Computed values

Sc5InN6 (scandium indium nitride) in P2/m, neutral nitrogen vacancy (V(N)) (site 1 of 4), 24-atom supercell, referenced to the pure elements; DFT-PBEsol; E_f: 2.38 eV
ordered Sn0.125Ge0.25Si0.625 in R3m, neutral tin antisite on the silicon site (Sn(Si)) (site 1 of 5), 32-atom supercell, referenced to the pure elements; WC (remark: doubtful: it includes the strain energy of another functional's geometry); E_f: 0.25 eV
ordered Mg0.25Cd0.5Zn0.25O in P3m1, neutral cadmium antisite on the magnesium site (Cd(Mg)), 32-atom supercell, referenced to the pure elements; SevenNet-l3i5 (machine-learned potential); E_f: 3.12 eV
CrFeCoSi in F-43m, neutral Co vacancy, 32-atom cell, from the pure elements; DFT-PBE (remark: doubtful); E_f: 1.16 eV
PbCdTe2 (lead cadmium telluride) in R-3m, neutral lead vacancy (V(Pb)), 28-atom supercell, referenced to the pure elements; MACE-MPA-0 (machine-learned potential); E_f: 1.45 eV
TaMoS2Se2 in P3m1, neutral tantalum vacancy (V(Ta)), 24-atom supercell, referenced to the pure elements; MACE-MPA-0 (machine-learned potential) (remark: doubtful: it includes the strain energy of another functional's geometry); E_f: 4.32 eV
chalcopyrite cadmium germanium diarsenide in I-42d, neutral cadmium vacancy (V(Cd)), 32-atom supercell, referenced to the pure elements; DFT-PBEsol; E_f: 1.94 eV
ordered W0.75Mo0.25SeTe in Pm, neutral molybdenum antisite on the tungsten site (Mo(W)) (next to 2 Se, 4 Te and 2 W), 24-atom supercell, referenced to the pure elements; MACE-MPA-0 (machine-learned potential) (remark: doubtful: it includes the strain energy of another functional's geometry); E_f: -0.43 eV